DFT results

r²SCAN gives ordered Sn0.5Si0.5O2 (C2/m) a ΔHf of -2.17 eV per atom.
EAM (force field) gives the Au-Pd compound AuPd2 (P-3m1) an average volume per atom of 15.5 A^3/atom.
r2SCAN+D3(BJ) predicts that ordered W0.25Mo0.75S2 (Imm2) (remark: doubtful) has an average electron effective mass of 0.62 m_e.
HSE predicts that BiSb3SeTe5 (Cm) (remark: doubtful: the step to a band edge, which was taken from another method's bands, may not hold here) has a calculated band-gap energy of 0.00 eV.